Mg2SeS (R-3m) | r2SCAN meta-GGA | conduction band edge slope dE_c/dT at room temperature with fixed lattice parameters -0.05 meV/K | fixed-lattice zero-point renormalisation of the conduction band edge -51 meV | phonon-induced CBM shift at room temperature in a fixed cell -53 meV
Ba1 Cu1 Er1 Se3 (Cmcm) | r2SCAN meta-GGA | conduction band edge slope dE_c/dT at room temperature with fixed lattice parameters -0.12 meV/K | fixed-lattice zero-point renormalisation of the conduction band edge -39 meV | phonon-induced CBM shift at room temperature in a fixed cell -63 meV
ordered ZnSe₀.₈₇₅S₀.₁₂₅ (F4̄3m) | r2SCAN meta-GGA | VBM shift per unit temperature at room temperature excluding lattice expansion 0.16 meV/K | fixed-lattice zero-point renormalisation of the valence band edge 38 meV | electron–phonon renormalisation of the valence band maximum at room temperature with fixed lattice parameters 71 meV
ordered Hg₀.₂₅Cd₀.₇₅Te (P4̄m2) | r2SCAN meta-GGA | VBM shift per unit temperature at room temperature excluding lattice expansion 0.08 meV/K | fixed-lattice zero-point renormalisation of the valence band edge 17 meV | electron–phonon renormalisation of the valence band maximum at room temperature with fixed lattice parameters 34 meV
wakefieldite (yttrium orthovanadate) | r2SCAN meta-GGA | conduction band edge slope dE_c/dT at room temperature with fixed lattice parameters -0.14 meV/K | fixed-lattice zero-point renormalisation of the conduction band edge -186 meV | phonon-induced CBM shift at room temperature in a fixed cell -203 meV
ordered GaSb₀.₇₅As₀.₂₅ (I4̄2m) | r2SCAN meta-GGA | conduction band edge slope dE_c/dT at room temperature with fixed lattice parameters -0.08 meV/K | fixed-lattice zero-point renormalisation of the conduction band edge -7 meV | phonon-induced CBM shift at room temperature in a fixed cell -25 meV
P2 S6 Zr1 (P4₂/m) | r2SCAN meta-GGA | VBM shift per unit temperature at room temperature excluding lattice expansion 0.26 meV/K | fixed-lattice zero-point renormalisation of the valence band edge 74 meV | electron–phonon renormalisation of the valence band maximum at room temperature with fixed lattice parameters 123 meV
Ge1 O8 Zr3 (I4̄2m) | r2SCAN meta-GGA | VBM shift per unit temperature at room temperature excluding lattice expansion 0.38 meV/K | fixed-lattice zero-point renormalisation of the valence band edge 266 meV | electron–phonon renormalisation of the valence band maximum at room temperature with fixed lattice parameters 325 meV